Computed values

Crystal  Symmetry  System  Theory  Lattice constant a [Å]  Lattice constant c [Å]  Mean distance from the doped site to its 4 nearest neighbours [Å]  Change in volume per atom [%]
La3TiAlS7  P63  Si substituting for Al, 1 in 4  r2SCAN  10.27  6.012  2.128  -1.382